## bare Co(0001), reaction [C2H5O]* + MoO2Cl2 → Cl* + [C2H5O]MoO2Cl* at a full inhibitor layer of ethanol (bound by EtOH → C2H5O* + ½ H2; 5.4 per nm²), less one molecule per cell,, 1.47 nm² cell
r2SCAN+rVV10 results
remark: not checked against measurements; the reference layer relaxed to a lower form
reaction energy with the products still adsorbed, referenced to the separated reactants: -2.83 eV
net reaction energy with reactants and products at infinite separation: -0.53 eV

## amorphous SiO<sub>2</sub> with 4.1×10¹⁴ OH/cm², reaction [C2H3O2]* + Ru(dmpd)2 → dmpd* + [C2H3O2]Ru(dmpd) (Ru(dmpd)2 = bis(2,4-dimethylpentadienyl)ruthenium) at a full inhibitor layer of acetic acid (bound by AcOH + OH* → C2H3O2* + H2O; 3.4 per nm²), slab cell with a surface area of 1.45 nm²
optB88-vdW//r2SCAN+rVV10 results
remark: not checked against measurements; one patch of a glass that a learned potential made; the by-product is still bonded; the slab has a lower form
reaction energy from separated reactants to an intermediate with the byproduct still bound: -0.28 eV

## native copper oxide modeled as Cu<sub>2</sub>O(100) with 5.6 bridging OH nm⁻², reaction HfCl4 → HfCl3* + Cl* at a full inhibitor layer of butanethiol (bound by BuSH + OH* → C4H9S* + H2O; 5.6 per nm²), less one molecule per cell,, slab cell with a surface area of 1.43 nm²
rev-vdW-DF2//r2SCAN+rVV10 results
remark: not checked against measurements; a product has no bond to the surface, and might desorb; a surface atom is drawn up, over an unknown barrier
reaction energy with the products still adsorbed, referenced to the separated reactants: -1.01 eV

## elementary step IrH(PF<sub>3</sub>)* → IrH* + PF<sub>3</sub>* on IrAl(110) with mixed Al/Ir termination
optB88-vdW//rev-vdW-DF2 results
remark: this method puts whole depositions too far uphill
reaction energy at infinite separation of the adsorbed species: 0.36 eV

## bare Mo(110), reaction SiH2(NEt2)2 → SiH(NEt2)2* + H* (SiH2(NEt2)2 = bis(diethylamino)silane) at a full inhibitor layer of (dimethylamino)trimethylsilane (bound by SiMe3(NMe2) → SiC5H14N* + ½ H2; 2.0 per nm²), 1.54 nm² cell
optB88-vdW//r2SCAN+rVV10 results
remark: not checked against measurements; the inhibitors move aside, over an unknown barrier
reaction energy with the products still adsorbed, referenced to the separated reactants: -1.37 eV

## the reaction CNH2* → CNH* + H* on Ru(0001)
optB88-vdW//rev-vdW-DF2 results
remark: not checked against measurements
reaction energy at infinite separation of the adsorbed species: 0.20 eV

## the reaction CH3CCH* → CH3CC* + H* on Mo/N-terminated β-Mo2N(001)
RPBE//rev-vdW-DF2 results
remark: not checked against measurements
reaction energy at infinite separation of the adsorbed species: -0.18 eV

## splitting of surface-bound Ta(NH<sub>3</sub>)I into surface-bound TaI and NH<sub>3</sub> on the nitrogen-terminated (10-11) face of the epsilon phase of TaN
optB88-vdW//rev-vdW-DF2 results
remark: this method puts whole depositions too far uphill
reaction energy at infinite separation of the adsorbed species: -0.29 eV

## splitting of surface-bound BF into adsorbed boron and fluorine atoms on Ir(111)
RPBE//rev-vdW-DF2 results
remark: not checked against measurements
reaction energy at infinite separation of the adsorbed species: 2.25 eV

## amorphous Si<sub>2</sub>N<sub>2</sub>O surface model with NH<sub>2</sub>, OH and NH groups at respective areal densities of 1.7, 3.4 and 3.4 nm⁻², reaction O-H* + HfCl4 → O-HfCl3* + HCl, slab cell with a surface area of 1.18 nm²
optB88-vdW//r2SCAN+rVV10 results
remark: not checked against measurements; its edge-sharing tetrahedra may be unusually reactive; one patch of a glass that a learned potential made; the adsorbed by-product has given its proton to another atom; the slab has a lower form
reaction energy with the products still adsorbed, referenced to the separated reactants: -1.16 eV
by-product desorption energy: 0.71 eV

## SiCl<sub>4</sub>_ads → SiCl<sub>3</sub>_ads + Cl_ads on silicon-terminated tetragonal WSi<sub>2</sub>(112)
RPBE//rev-vdW-DF2 results
remark: not checked against measurements
reaction energy at infinite separation of the adsorbed species: -1.43 eV

## dissociation of adsorbed CH<sub>2</sub>C(O)CHC(CH<sub>2</sub>)O into adsorbed CH<sub>2</sub>CCHC(CH<sub>2</sub>)O and O on Ni/Si-terminated NiSi(010) (b < a < c setting)
rev-vdW-DF2 results
remark: not checked against measurements
reaction energy at infinite separation of the adsorbed species: -0.71 eV

## AlN(0001) slab in which three of every four top aluminum atoms carry NH<sub>2</sub> and the fourth carries NH<sub>3</sub>, reaction NH2* + BuSH → SBu* + NH3 (BuSH = butanethiol), slab cell with a surface area of 1.00 nm²
r2SCAN+rVV10 results
remark: not checked against measurements; the polar slab has an unscreened field
reaction energy with the products still adsorbed, referenced to the separated reactants: -0.04 eV
net reaction energy with reactants and products at infinite separation: 0.23 eV
by-product desorption energy: 0.27 eV

## amorphous Al2O3 with 7.2 OH per nm², reaction [C6H6N]* + MoOCl4 → Cl* + [C6H6N]MoOCl3 at a full inhibitor layer of aniline (bound by aniline + OH* → C6H6N* + H2O; 4.5 per nm²), 1.11 nm² cell
HSE06-D3(BJ)//r2SCAN+rVV10 results
remark: not checked against measurements; in the adsorbed product the ligand only bridges to the surface; its electronic state is in doubt; one patch of a glass that a learned potential made; the slab has a lower form
reaction energy with the products still adsorbed, referenced to the separated reactants: 2.08 eV

## Si(100)-(2×1):H with one H on each dimer atom, etch step (*Si)2(*SiH)GeH + HCl(g) → (*Si)(*SiH)GeHCl + *SiH (HCl breaking the Ge-Si back bond; Ge in place of the reacting Si atom), A = 1.18 nm² per surface cell
RPBE//r2SCAN+rVV10 results
remark: not checked against measurements
reaction energy with the separated reactants as the zero of energy: 0.51 eV

## reaction cyclo[CH(SiCl2)CHCHCHCH]* → (Cp)* + SiCl2* on Sc/Si-terminated ScSi(010) (axes c < a < b)
r2SCAN+rVV10//rev-vdW-DF2 results
remark: not checked against measurements; the program warned about an electronic state
reaction energy at infinite separation of the adsorbed species: -1.15 eV

## reaction Ir(acac)2* → Ir(CH3C(O)CHC(CH2)O)(acac)* + H* on Si-terminated IrSi(011) (axes b < a < c), acac: acetylacetonate
r2SCAN+rVV10//rev-vdW-DF2 results
remark: this method puts whole depositions too far uphill
reaction energy at infinite separation of the adsorbed species: -0.34 eV

## the reaction Al(N(CH3)2)3* → Al(N(CH3)2)2* + N(CH3)2* on Al-terminated Al3Ta(110)
rev-vdW-DF2 results
remark: this method puts whole depositions too far uphill
reaction energy at infinite separation of the adsorbed species: -0.07 eV

## the reaction TaCl* → Ta* + Cl* on Si-terminated TaSi2(10-12)
RPBE//rev-vdW-DF2 results
remark: this method puts whole depositions too far uphill
reaction energy at infinite separation of the adsorbed species: 1.46 eV

## CH<sub>3</sub>CH<sub>2</sub>CH<sub>2</sub>CH<sub>2</sub>* → CH<sub>3</sub>CH<sub>2</sub>CHCH<sub>2</sub>* + H* on Rh(211)
rev-vdW-DF2 results
remark: not checked against measurements
reaction energy at infinite separation of the adsorbed species: -0.52 eV

## the reaction CH4* → CH3* + H* on Si-terminated Mo3Si(110)
r2SCAN+rVV10//rev-vdW-DF2 results
remark: not checked against measurements
reaction energy at infinite separation of the adsorbed species: 0.21 eV

## H/O/TiN(111) with a full O layer on the next-layer N sites and an H:O ratio of 1:3, H sitting on O, reaction O-H* + MoO2Br2 → O-MoOBr2(OH)*, slab cell with a surface area of 0.93 nm²
optB88-vdW//r2SCAN+rVV10 results
remark: not checked against measurements
reaction energy with the products still adsorbed, referenced to the separated reactants: -1.23 eV

## the reaction W(Cp)* → W(cyclo[CCHCHCHCH])* + H* on W(110)
optB88-vdW//rev-vdW-DF2 results
remark: this method puts whole depositions too far uphill
reaction energy at infinite separation of the adsorbed species: -0.18 eV

## bare Cu(111), reaction HfCp(NMe2)3 → Hf(C5H5)(NMe2)2* + NMe2* (HfCp(NMe2)3 = (cyclopentadienyl)tris(dimethylamido)hafnium) at a full inhibitor layer of hexafluoroacetylacetone (enol) (bound by Hhfac → C5HO2F6* + ½ H2; 2.7 per nm²), less one molecule per cell,, 1.48 nm² cell
optB88-vdW//r2SCAN+rVV10 results
remark: not checked against measurements; the inhibitors move aside, over an unknown barrier
reaction energy with the products still adsorbed, referenced to the separated reactants: -0.14 eV

## surface reaction CH<sub>2</sub>NC(CH<sub>3</sub>)NC(ads) + O(ads) → CHNC(CH<sub>3</sub>)NC(ads) + OH(ads) on Ni(111)
optB88-vdW//rev-vdW-DF2 results
remark: not checked against measurements
reaction energy at infinite separation of the adsorbed species: 0.12 eV

## *C<sub>2</sub>H<sub>4</sub> → *CH<sub>2</sub>CH + *H on the Co/Si-terminated CoSi<sub>2</sub>(110) facet
r2SCAN+rVV10//rev-vdW-DF2 results
remark: not checked against measurements
reaction energy at infinite separation of the adsorbed species: 0.17 eV

## SiH<sub>2</sub>CH<sub>3</sub>(ads) → SiHCH<sub>3</sub>(ads) + H(ads) on Si-terminated RhSi(011) (MnP type, axes b < a < c)
RPBE//rev-vdW-DF2 results
remark: not checked against measurements
reaction energy at infinite separation of the adsorbed species: -0.11 eV

## otherwise H-covered Si(001)-2×1, reaction I* + H* → HI(g) (recombinative desorption) at the two atoms of one dimer (Ge-I and Ge-H), 2.36 nm² cell
rev-vdW-DF2//r2SCAN+rVV10 results
remark: not checked against measurements
reaction energy ΔE<sub>r</sub> to the isolated products: 2.19 eV

## splitting of surface-bound AlH<sub>3</sub>(N(CH<sub>3</sub>)<sub>3</sub>) into surface-bound AlH<sub>3</sub> and N(CH<sub>3</sub>)<sub>3</sub> fragments on the Al-terminated (100) face of RuAl
rev-vdW-DF2 results
remark: this method puts whole depositions too far uphill
reaction energy at infinite separation of the adsorbed species: 0.11 eV

## amorphous Si<sub>3</sub>N<sub>4</sub> with 4.3×10¹⁴ cm⁻² NH<sub>2</sub> and 4.3×10¹⁴ cm⁻² NH, reaction NH2* + HCOOH → O2CH* + NH3, slab cell with a surface area of 1.16 nm²
r2SCAN+rVV10 results
remark: not checked against measurements; its edge-sharing tetrahedra may be unusually reactive; one patch of a glass that a learned potential made; the slab has a lower form
reaction energy with the products still adsorbed, referenced to the separated reactants: -0.76 eV
net reaction energy with reactants and products at infinite separation: -0.45 eV
reaction energy between isolated reactants and isolated products, surface annealed: -0.59 eV
by-product desorption energy: 0.31 eV

## amorphous SiN:H containing 20 at.% hydrogen (modeled as Si<sub>44</sub>N<sub>62</sub>H<sub>26</sub>), reaction Si-N + H2O → Si-OH + H-N of one molecule with one Si-N bond, a single typical 1.8 Å bond between the attacked Si (bound to 4 N) and the leaving N (bound to 3 Si, angles to the bond 113° and 140°)
rev-vdW-DF2 on r2SCAN+rVV10 geometries results
remark: the same calculation in r2SCAN+rVV10 missed its lab check on reaction energies; the glass is a bond-switching model; the attacked bond doesn't fully break; includes a lasting rearrangement of the glass
overall reaction energy from the free gas molecule and guest-free glass to the product (negative if downhill): 1.38 eV

## non-crystalline SiOₓ of composition x = 1.5 (Si<sub>44</sub>O<sub>66</sub> cell), reaction Si-Si + HF → Si-F + H-Si of one molecule with one Si-Si bond, cleaving one typical 2.33 Å bond, attacked Si center with 1 O and 3 Si ligands, leaving Si with 3 O and 1 Si, angles to the bond at the leaving atom 105°, 110° and 115°
rev-vdW-DF2 on r2SCAN+rVV10 geometries results
remark: the same calculation in r2SCAN+rVV10 missed its lab check on reaction energies; the glass is a bond-switching model
overall reaction energy from the free gas molecule and guest-free glass to the product (negative if downhill): -0.65 eV